1. Fe₆Co (C2/m): r2SCAN volume 12 Å³/atom